Computed values

| Crystal | Symmetry | System | Method | Remark | Result |
|---|---|---|---|---|---|
| IrAl2 | Fm-3m | +2% uniaxial strain along [111], other dimensions held | r2SCAN-L | - | electronic density of states near the Fermi level (within about 0.2 eV) 0.429 states/eV per atom; mean Fermi velocity ⟨vF⟩ 8.324 10⁵ m/s; total energy per atom referenced to zero strain 3.745 meV per atom; uniaxial stress (tension positive) 3.949 GPa |
| Ge₅Sn | Cmmm | - | DFT-PBEsol | - | electronic density of states near the Fermi level (within about 0.2 eV) 0.459 states/eV per atom |
| N₂Ti₃ | R3̄c | - | DFT (LDA) | - | electronic density of states near the Fermi level (within about 0.2 eV) 0.444 states/eV per atom |
| Fe₃Mn₅ | Cmmm | - | DFT (r2SCAN) | - | electronic density of states near the Fermi level (within about 0.2 eV) 0.706 states/eV per atom; spin polarization P close to the Fermi level -56.25 %; largest local magnetic moment (spin contribution) 3.769 Bohr magnetons |
| Ni₂RhW | I4/mmm | (100) in-plane biaxial strain of -1% | WC | doubtful: the average over energy may be far from the value at the Fermi level itself, and can even change the other way | electronic density of states near the Fermi level (within about 0.2 eV) 0.717 states/eV per atom |
| Pb6Si3C | R3m | - | TPSS | - | electronic density of states near the Fermi level (within about 0.2 eV) 0.244 states/eV per atom |
| CuRu₄ | I4/m | - | DFT-PBEsol | - | electronic density of states near the Fermi level (within about 0.2 eV) 1.254 states/eV per atom |
| Ir4CuAl3 | Pmmm | at 1.5 GPa | DFT-PBEsol | - | electronic density of states near the Fermi level (within about 0.2 eV) 0.384 states/eV per atom |
| Ru2N | I41/amd | - | optB88-vdW | - | electronic density of states near the Fermi level (within about 0.2 eV) 1.251 states/eV per atom |
| Rh3Ni | P63/mmc | at 8 GPa | PBEsol+SOC | - | electronic density of states near the Fermi level (within about 0.2 eV) 1.489 states/eV per atom; largest local magnetic moment (spin contribution) 0.825 Bohr magnetons; highest atom-resolved orbital moment mL in absolute value 0.041 Bohr magnetons |
| S₂Se₄Sn₂Ta | C2/m | - | r2SCAN+D3(BJ) | - | electronic density of states near the Fermi level (within about 0.2 eV) 0.184 states/eV per atom |
| Ag₄Au₃ | Immm | - | DFT-PBEsol | - | electronic density of states near the Fermi level (within about 0.2 eV) 0.264 states/eV per atom |
| FeIn₃Rh₂ | P4/mmm | - | optB86b-vdW | not the ground state | electronic density of states near the Fermi level (within about 0.2 eV) 0.704 states/eV per atom; spin polarization P close to the Fermi level -40.90 %; largest local magnetic moment (spin contribution) 2.193 Bohr magnetons |
| Al₂Ga₃V₃ | Pmmm | - | hybrid DFT (HSE06) | - | electronic density of states near the Fermi level (within about 0.2 eV) 0.453 states/eV per atom; GH 68.91 GPa; Young's modulus (Voigt–Reuss–Hill average) 178.4 GPa; Poisson's ratio (Hill) 0.294; longitudinal sound velocity vl (polycrystalline) 6.212 km s⁻¹; vt (polycrystal) 3.355 km s⁻¹ |
| MoSi2-type AlCr₂ | - | - | WC | - | electronic density of states near the Fermi level (within about 0.2 eV) 0.863 states/eV per atom; mean Fermi velocity ⟨vF⟩ 2.722 10⁵ m/s |
| SrMoO3 | Imma | +6.75% shear strain between [100] and [001] | r2SCAN+SOC | - | electronic density of states near the Fermi level (within about 0.2 eV) 0.414 states/eV per atom |
| MnPt₂Zr | P4/mmm | - | PBEsol+SOC | - | electronic density of states near the Fermi level (within about 0.2 eV) 0.584 states/eV per atom; largest local magnetic moment (spin contribution) 2.934 Bohr magnetons; highest atom-resolved orbital moment mL in absolute value 0.035 Bohr magnetons |
| Au₂LaSi₂ | P4/nmm | in the unit cell of UAu₂Si₂ | HISS | - | electronic density of states near the Fermi level (within about 0.2 eV) 0.213 states/eV per atom |
| Nb₇Sn | I4/mmm | - | hybrid DFT (HSE06) | - | electronic density of states near the Fermi level (within about 0.2 eV) 0.949 states/eV per atom; GH 38.34 GPa; Young's modulus (Voigt–Reuss–Hill average) 107.1 GPa; C11 239.2 GPa; C12 138.4 GPa; C13 139.9 GPa |
| BiGa | I4/m | in the unit cell of InBi | DFT-PBEsol | - | electronic density of states near the Fermi level (within about 0.2 eV) 0.447 states/eV per atom |
| AlMnV₂ | P4₂/mmc | - | LAK | - | electronic density of states near the Fermi level (within about 0.2 eV) 0.511 states/eV per atom |
| Au₄Cu₃Fe | Pmmm | - | hybrid DFT (HSE06) | doubtful: it relaxed to a cell whose proportions differ from the given one's by over 8% | electronic density of states near the Fermi level (within about 0.2 eV) 0.233 states/eV per atom; spin polarization P close to the Fermi level 0.65 %; largest local magnetic moment (spin contribution) 3.441 Bohr magnetons |
| Ta9Cu | Cmmm | at 1.5 GPa | BLYP | - | electronic density of states near the Fermi level (within about 0.2 eV) 1.207 states/eV per atom |
| Ge₂Se₆Te | C2/m | - | DFT (LDA) | - | electronic density of states near the Fermi level (within about 0.2 eV) 0.186 states/eV per atom |
| S₆Sn₂Ta | R3̄ | - | rMGGAC | - | electronic density of states near the Fermi level (within about 0.2 eV) 0.233 states/eV per atom |
| AsHgP | I2₁2₁2₁ | - | mBEEF | - | electronic density of states near the Fermi level (within about 0.2 eV) 0.100 states/eV per atom |
| HfPt₇ | Fm3̄m | - | MN12-SX | - | electronic density of states near the Fermi level (within about 0.2 eV) 0.809 states/eV per atom |
| N₃Y₄ | R3̄m | - | mTASK | - | electronic density of states near the Fermi level (within about 0.2 eV) 0.230 states/eV per atom |
| AgAu₂InSn₂ | P4̄m2 | - | DFT-PBEsol | - | electronic density of states near the Fermi level (within about 0.2 eV) 0.329 states/eV per atom |
| C₃CrTaTi | Imm2 | in the unit cell of CrZrTaC₃ | DFT-PBEsol | - | electronic density of states near the Fermi level (within about 0.2 eV) 0.502 states/eV per atom; spin polarization P close to the Fermi level 38.84 %; largest local magnetic moment (spin contribution) 2.012 Bohr magnetons |
| La3Cu2Ge4 | C2/m | +2.4% uniaxial strain along [100], other dimensions held | DFT (r2SCAN) | - | electronic density of states near the Fermi level (within about 0.2 eV) 0.430 states/eV per atom; total energy per atom referenced to zero strain 5.130 meV per atom; uniaxial stress (tension positive) 3.207 GPa |
| CuGaMn₂ | P4/mmm | - | PBEsol+SOC | - | electronic density of states near the Fermi level (within about 0.2 eV) 0.848 states/eV per atom; largest local magnetic moment (spin contribution) 2.718 Bohr magnetons; highest atom-resolved orbital moment mL in absolute value 0.012 Bohr magnetons |